Formula  Case  Theory  Remark  Result
methyl-functionalized amorphous SiO₂ (model of SiOCH) with 2.8 Si-CH₃/nm² and 1.4 OH/nm²  reaction O-H* + RuCpEt(CO)2 → O-Ru(C5H5)(CO)2* + C2H6 (RuCpEt(CO)2 = dicarbonyl(cyclopentadienyl)(ethyl)ruthenium) at a full inhibitor layer of acetic acid (bound by AcOH + OH* → C2H3O2* + H2O; 0.7 per nm²), 1.45 nm² supercell  ωB97M-V//r2SCAN+rVV10  not checked against measurements; one patch of a glass that a learned potential made; the slab may have a lower form  TS energy relative to separated reactants 1.62 eV; ETS − EIS, with the adsorbed state as initial state (IS) 2.25 eV; ΔETS = ETS(with inhibitor) − ETS(without inhibitor), best site on each surface 0.88 eV; reaction energy before product desorption, relative to the separated reactants -0.30 eV; reaction energy from the separated reactants to the separated products 0.01 eV
clean Cu(111) surface  reaction Hf(NMe2)4 → C8H23HfN4* + H* (by C-H scission; Hf(NMe2)4 = tetrakis(dimethylamido)hafnium) at a full inhibitor layer of pyridine (bound by pyridine → C5H4N* + ½ H2; 4.7 per nm²), less one molecule per cell,, 1.48 nm² supercell  r2SCAN+rVV10  not checked against measurements; from a constrained structure, not a true saddle  TS energy relative to separated reactants 0.41 eV; ETS − EIS, with the adsorbed state as initial state (IS) 1.39 eV